Computed values

Task: estimate the r2SCAN result for rhombohedral Pd₃Au₂Sn₂ in R3̄m.
Answer: mean Pd Bader volume 16.6 Å^3, mean Au Bader volume 20.4 Å^3 and mean Sn Bader volume 17.1 Å^3

Task: estimate the r2SCAN result for tetragonal Au₄GaGe in P4/mmm.
Answer: mean Au Bader volume 22.1 Å^3, mean Ga Bader volume 11.7 Å^3 and mean Ge Bader volume 14.0 Å^3

Q: What does r2SCAN give for tetragonal Ba₂AgO₂Cl₂ in I4/mmm?
A: The mean Ag Bader volume is 15.2 Å^3, the mean Ba Bader volume is 24.2 Å^3, the mean O Bader volume is 13.2 Å^3 and the mean Cl Bader volume is 30.0 Å^3.

Q: What does r2SCAN give for monoclinic AgIrF₅ in C2/c?
A: The mean Ag Bader volume is 19.0 Å^3, the mean Ir Bader volume is 12.3 Å^3 and the mean F Bader volume is 13.6 Å^3.

Q: What does r²SCAN+rVV10 give for triclinic Ca(H₂SO₄)₂(HSO₄)₂ in P1̄?
A: The mean Ca Bader volume is 12.0 Å^3, the mean H Bader volume is 1.4 Å^3, the mean S Bader volume is 3.5 Å^3 and the mean O Bader volume is 17.5 Å^3.

Task: estimate the r2SCAN result for tetragonal ScPt₉In₂ in P4/mmm.
Answer: mean Sc Bader volume 9.1 Å^3, mean Pt Bader volume 17.5 Å^3 and mean In Bader volume 12.8 Å^3

Task: estimate the r²SCAN+U result for orthorhombic CaVSb₂O₈ in Cmmm.
Answer: mean Ca Bader volume 10.7 Å^3, mean V Bader volume 7.1 Å^3, mean Sb Bader volume 9.3 Å^3 and mean O Bader volume 13.2 Å^3

Q: What does r2SCAN give for hexagonal LaPd₂Sn in P6₃/mmc?
A: The mean La Bader volume is 21.8 Å^3, the mean Pd Bader volume is 21.7 Å^3 and the mean Sn Bader volume is 23.9 Å^3.